DFT results

## ScNi₅ (101̄1) [P6/mmm, No. 191]
r²SCAN results
surface energy: 2.22 J/m²

## BaPt₃Si (110) [P4mm, No. 99]
r²SCAN results
work function φ: 3.76 eV

## Ca5Al2Sb6 [Pbam]
an optimally tuned hybrid (PBE-based) results
tuned percentage of short-range HF exchange: 31.4 %
⟨r²⟩ − ⟨r⟩² of the Wannier function used for tuning: 3.94 Å²

## NdZnSn [P6₃/mmc, No. 194]
r²SCAN results
formation energy: -0.74 eV per atom

## Fe₃Co₄Ga [Im3̄m, No. 229]
r²SCAN results
D_calc: 8.56 g/cm3
E_hull (compound itself excluded from the hull): 20 meV atom⁻¹
cohesive energy per atom: 4.69 eV per atom
Fermi-level density of states: 0.18 per eV per atom

## Hf2Ti2C3 [C2/m], (101) surface
r²SCAN results
work function φ: 3.49 eV

## Ca₂VO₄ [Pbam, No. 55]
G0W0@HSE06 results
smallest same-spin direct gap from G0W0 on top of HSE06: 3.85 eV
CBM spin splitting ΔE_CBM (G₀W₀/HSE06): 0.52 eV
E_g (G0W0/HSE06): 3.72 eV
VBM exchange splitting ΔE_ex (G₀W₀/HSE06): 1.26 eV

## rhombohedral BiAlO3 [R3c]
r²SCAN results
D_calc: 8.47 g/cm3
cohesive energy per atom: 5.14 eV per atom
measured: density = 8.201 g/cm³ (perovskite, from unit-cell volume)